DFT results

Formula, Space group, System, Method, Computed band gap [eV], experiment
PbTiO3, "P4mm, tetragonal", +1% isotropic strain within the (001) plane, GW (G0W0 from PBE), 3.40, -
nickeline (NiAs), -, +2% biaxial (11-20) strain at constant perpendicular cell length, r2SCAN meta-GGA, 0.00, "unstrained NiAs (niccolite, P63/mmc): band gap = 0 eV (metallic, no gap)"